DFT results

## LaCdSbO in P4/nmm, tetragonal
r²SCAN+SOC results
magnitude of the valence-band spin splitting: 0.00 meV
valence-band spin-splitting coefficient α: 0.00 eV Å
SOC-induced conduction-band spin splitting: 0.00 meV
CB spin-splitting coefficient α: 0.00 eV Å

## MgAlON in Pca21, orthorhombic
r²SCAN+SOC results
magnitude of the valence-band spin splitting: 1 meV
SOC-induced conduction-band spin splitting: 0.00 meV

## Hg2Cd3SeS4 in I-4m2, tetragonal
r²SCAN+SOC results
magnitude of the valence-band spin splitting: 7 meV
valence-band spin-splitting coefficient α: 0.44 eV Å
SOC-induced conduction-band spin splitting: 0.00 meV
CB spin-splitting coefficient α: 0.15 eV Å

## Ge2PoO6 in P-31m
r²SCAN+SOC results
magnitude of the valence-band spin splitting: 0.00 meV
valence-band spin-splitting coefficient α: 0.00 eV Å
SOC-induced conduction-band spin splitting: 0.00 meV
CB spin-splitting coefficient α: 0.00 eV Å

## CuScOSe in P2221, orthorhombic
r²SCAN+SOC results
magnitude of the valence-band spin splitting: 18 meV
valence-band spin-splitting coefficient α: 0.37 eV Å
SOC-induced conduction-band spin splitting: 2 meV

## NaBaAsS3 in P21/c, monoclinic
r²SCAN+SOC results
magnitude of the valence-band spin splitting: 0.00 meV
valence-band spin-splitting coefficient α: 0.00 eV Å
SOC-induced conduction-band spin splitting: 0.00 meV
CB spin-splitting coefficient α: 0.00 eV Å

## HgAu2O4 in I41/a, tetragonal
r²SCAN+SOC results
magnitude of the valence-band spin splitting: 0.00 meV
valence-band spin-splitting coefficient α: 0.00 eV Å
SOC-induced conduction-band spin splitting: 0.00 meV
CB spin-splitting coefficient α: 0.00 eV Å

## C20H18FeO in P21
r²SCAN+SOC results
magnitude of the valence-band spin splitting: 6 meV
SOC-induced conduction-band spin splitting: 0.00 meV

## C3H10ClN3S in P-1
r²SCAN+SOC results
magnitude of the valence-band spin splitting: 0.00 meV
valence-band spin-splitting coefficient α: 0.00 eV Å
SOC-induced conduction-band spin splitting: 0.00 meV
CB spin-splitting coefficient α: 0.00 eV Å

## K3CdIn3Br8 in R-3m, rhombohedral
r²SCAN+SOC results
magnitude of the valence-band spin splitting: 0.00 meV
valence-band spin-splitting coefficient α: 0.00 eV Å
SOC-induced conduction-band spin splitting: 0.00 meV
CB spin-splitting coefficient α: 0.00 eV Å

## C12H12N6O2 in P21/c, monoclinic
r²SCAN+SOC results
magnitude of the valence-band spin splitting: 0.00 meV
valence-band spin-splitting coefficient α: 0.00 eV Å
SOC-induced conduction-band spin splitting: 0.00 meV
CB spin-splitting coefficient α: 0.00 eV Å

## KAc2NbO6 in C2/m, monoclinic
r²SCAN+SOC results
magnitude of the valence-band spin splitting: 0.00 meV
valence-band spin-splitting coefficient α: 0.00 eV Å
SOC-induced conduction-band spin splitting: 0.00 meV
CB spin-splitting coefficient α: 0.00 eV Å